Within SevenNet-l3i5 (machine-learned potential), Np4O4IBr3 [I4mm] (remark: doubtful: it includes the strain energy of another functional's geometry) is found to have an alloy formation enthalpy from the P4/nmm parent compounds NpOI and NpOBr of 0.495 meV atom⁻¹.